First-principles data

compound & space group & case & method & remark & result \\
\hline
amorphous Si₃N₄ with 4.3×10¹⁴ cm⁻² NH₂ and 4.3×10¹⁴ cm⁻² NH & - & bis(tert-butylimido)bis(dimethylamido)molybdenum adsorbed on a full inhibitor layer of acetic acid (bound by AcOH + NH2* → C2H3O2* + NH3; 4.3 per nm²), 1.16 nm² of surface per supercell & ωB97M-V//r2SCAN+rVV10 & not checked against measurements; crowded by its periodic images; one patch of a glass that a learned potential made; the slab has a lower form & molecular adsorption energy, E(surface + molecule) − E(surface) − E(molecule) -1.07 eV \\
O vacancy at the 180° domain wall on (100) in tetragonal BaTiO₃ & - & a and b constrained to SrTiO₃ substrate values, total defect charge q = +2, defect at x, y, z = (0, 0.5, 0.5) in the non-polar parent phase cell, one per 65 Å² of wall area, no bowing or kinks during wall motion & r2SCAN on r2SCAN+rVV10 geometries & not checked against measurements & activation energy for motion of an equal area of pristine domain wall 0.312 eV \\
the gas-phase dissociative ionization e⁻ + TaCl2(NH2) → TaCl2⁺ + NH2 + 2 e⁻ & - & - & B2GP-PLYP-D3(BJ)//ωB97X-D3(BJ) & not checked against measurements; a ground state's spin is unsure & thermochemical reaction threshold ΔE(0 K) 12.19 eV \\
In-doped wurtzite AlN with In on 16.7% of cation sites & - & (0001) epitaxial film, 0% biaxial strain, alloy modeled by one Al₄₀In₈N₄₈ SQS & r2SCAN+rVV10 & not checked against measurements & c-axis longitudinal acoustic velocity with piezoelectric stiffening 9.60 km s⁻¹ \\
amorphous InGaZnO₄ & - & In atom (bonded to 5 O; 2.76 Å from the defect) at interstitial H (charge +1; as a hydroxyl; nearest metals Ga at 2.5 Å, In at 2.6 Å, In at 2.8 Å, Zn at 2.8 Å and Ga at 2.8 Å) & LAK on r2SCAN geometries & such values missed their lab check, which had only other elements; a learned potential made the glass & ¹¹⁵In NQCC (C_Q) -390 MHz \\
first intermediate in the aqueous cleavage of the Sc-O bond of Sc(OH)2(H2O)-OSc(OH)2(H2O) (a cluster model of Sc2O3) by H2O2 (keeping its O-O bond) & - & 3 further explicit waters, etchant at 1 mol/L, a path on which the metal first binds the new group; at this point: with the bond whole and a new group other than water on the metal & B3LYP-D4/C-PCM & - & Sc–O_LG distance (LG: leaving group) 2.157 angstrom \\
the gas-phase dissociative electron attachment e⁻ + AlMe(OtBu) → AlMe + OtBu⁻ & - & - & CCSD(T)//ωB97X-D3(BJ) & not checked against measurements & thermochemical reaction threshold ΔE(0 K) 1.58 eV \\
baddeleyite-type hafnium dioxide & - & interstitial N atom next to an interstitial N atom, C1-symmetric defect at the 3-fold O site, q = +2 & DFT-r2SCAN & - & N–N bond length at the defect 1.218 angstrom; net spin magnetic moment 0 Bohr magnetons \\
isolated neutral Tc–Sb diatomic system & - & lowest state found, a positive value means Sb is the positive end of the dipole & scalar-relativistic r2SCAN & - & dipole moment at a separation of 0.35 Å -1.24 D; dipole moment at a separation of 0.4 Å -2.76 D; dipole moment at a separation of 0.45 Å -2.74 D; dipole moment at a separation of 0.5 Å -3.85 D; dipole moment at a separation of 0.6 Å -0.57 D; dipole moment at a separation of 0.7 Å 1.91 D \\
CuAl2 & I4/mcm & Fe on Cu's site & PBEsol on r2SCAN geometries & not checked against measurements & solution energy of Fe relative to bulk Fe and bulk Cu -0.27 eV \\
Si₂H₆ adsorbate on the Si termination of HfSi(210) (axis convention b < c < a) & - & - & RPBE//rev-vdW-DF2 & the same calculation in rev-vdW-DF2 missed its lab check on binding energies & harmonic-oscillator adsorption free energy at 10 Pa, 200 °C 0.63 eV; harmonic-oscillator adsorption free energy at 10 Pa, 300 °C 0.90 eV; harmonic-oscillator adsorption free energy at 10 Pa, 400 °C 1.17 eV \\
one Rh atom on free-standing monolayer 1H-MoSe2 with one Mo vacancy & - & - & r2SCAN+rVV10 & this method missed its lab check & maximum binding energy over all sites, relative to the free atom (positive = bound) 8.90 eV; saddle-point energy for permeation relative to the free atom -4.76 eV; E_f at the lowest-energy site (μ_Rh = bulk Rh) -3.11 eV; energy change on moving one Rh atom from the bulk to the transition state for crossing the sheet 1.03 eV; energy at the most stable site relative to an adatom on the pristine sheet -6.20 eV; energy at the top of the pass-through path measured from the adatom state on the pristine monolayer -2.06 eV \\